First-principles data

We ran DFT-r2SCAN on a neutral indium monovacancy (site 2 of 6) in In6SSe8 (No. 8) (45-atom cell, from the pure elements) (remark: doubtful: it includes the strain energy of another functional's geometry) and found that its defect formation energy is 3.76 eV.
When an atomically thin sheet of Zr4S7Se (No. 8) (2 layers) is calculated with r²SCAN+D3(BJ), the cleavage energy is 0.37 J/m2.
We ran DFT-HSE06 on N substituting for S in Cu2GeSSe2 (Cm) (1 in 6) and found that its substitution energy is 2.11 eV.
We ran HISS on the (110) facet of V3Ru (No. 225) (6.3 Å film) and found that its work function is 4.85 eV.
We ran DD-r²SCANH on a neutral calcium monovacancy in Ca2H3Br (No. 164) (54-atom cell) (remark: doubtful: the cell, or its vacuum, may be too small for this result) and found that its calculated widest gap near the Fermi level is 4.496 eV and its calculated gap between filled and empty levels is 4.496 eV.
When niobium substituting for scandium in ScCu5Sn2 (No. 123) (1 in 4) is calculated with vdW-DF2, the density of states within about 0.4 eV of the Fermi level is 0.306 states/eV per atom.
We ran HISS on the (100) facet of FrNaH2 (No. 129) (9.0 Å film) and found that its calculated smallest direct gap is 3.705 eV.
When the (110) surface of La3Ru2Cu4 (C2/m) (7.8 Å film) is calculated with TASK, the work function is 2.55 eV.
We ran DFT-r2SCAN on the (010) facet of Ti3Mo2Pt (No. 65) (19.9 Å film) and found that its work function is 4.30 eV.
We ran AM05 on Nb2Mn3Rh (No. 194) and found that its density of states within about 0.4 eV of the Fermi level is 1.122 states/eV per atom.
When a neutral hydrogen interstitial defect in K2RuF2Cl4 (No. 12) (36-atom cell) is calculated with LC-ωPBE, the calculated widest gap near the Fermi level is 7.152 eV, the calculated gap between filled and empty levels is 7.152 eV, the net spin moment of the cell is 9 μB and the largest spin moment on one atom is 1.414 μB.
When a neutral In-on-As antisite (site 1 of 5) in In2Ga5P2As5 (Cm) (42-atom cell, from the pure elements) is calculated with DFT-PBEsol, the defect formation energy is 2.51 eV.
When Sc3TiNi4 (No. 69) is calculated with DFT-PBEsol, the lattice constant a is 6.185 Å, the lattice constant b is 6.201 Å, the lattice constant c is 12.28 Å, the density is 5.887 g/cm³, the mean distance to the nearest neighbour is 2.639 Å and the mean distance from Ni to its 14 nearest neighbours is 2.852 Å.
When strontium substituting for scandium in La2ScAlO6 (No. 14) (1 in 4) is calculated with DFT-r2SCAN, the net spin moment of the cell is 0.998 μB and the largest spin moment on one atom is 0.114 μB.
We ran rMS-RPBEl on bismuth substituting for tantalum (site 4 of 4) in a sheet of Ta4WSe10 (1 in 8) and found that its work function is 5.27 eV.
When a neutral Cs vacancy in CsLiI2 (Immm) (32-atom cell) is calculated with DFT-r2SCAN (remark: doubtful: the moment doesn't fit the electron count, so bands are partly filled on this k-mesh), the net spin moment of the cell is 0.813 μB and the largest spin moment on one atom is 0.097 μB.
We ran DFT-r2SCAN on Sc2Mn2CSi2 (No. 139) (remark: doubtful) and found that its density of states within about 0.4 eV of the Fermi level is 0.661 states/eV per atom.
When tantalum substituting for zirconium (site 3 of 3) in HfZr3S6Se2 (No. 10) (1 in 6) is calculated with r²SCAN+D3(BJ), the substitution energy is 2.22 eV.
When Ac4CoCl5 (Immm) is calculated with DFT-HSE06, the calculated band gap is 0.00 eV.
We ran DFT-HSE06 on a (10-10)-oriented film of La6GaSn2 (about 7 Å thick (on the ordered crystal's own axes), with Sc for the outermost La) and found that its density of states within about 0.2 eV of the Fermi level is 0.738 states/eV per atom.
When a neutral tin monovacancy in Ca2Pd4InSn (No. 164) (32-atom cell) is calculated with DFT-HSE06, the density of states within about 0.4 eV of the Fermi level is 0.371 states/eV per atom.
When Sr9Al8SnSi18 (C2/m) (close pair) is calculated with r²SCAN+SOC, the density of states within about 0.4 eV of the Fermi level is 0.187 states/eV per atom.
When Ga substituting for Ge (5-fold site) in BaPtGe3 (I4mm) (1 in 15) is calculated with r²SCAN+SOC, the density of states within about 0.4 eV of the Fermi level is 0.331 states/eV per atom.
We ran DFT-r2SCAN on the (110) facet of Mn3Co (No. 123) (5.9 Å film) (remark: doubtful) and found that its work function is 4.19 eV.